First-principles data

* bare Cu(100) surface, S atom (bonded to H and C, and to 2 Cu of the surface) of intact adsorbed EtSH, at a coverage of 0.99/nm²: r2SCAN ΔSCF on r2SCAN+rVV10 geometries (remark: its lab check passed, but had no case like this) S 2p3/2 core-level binding energy relative to EF (calibrated against one experimental peak) 164.03 eV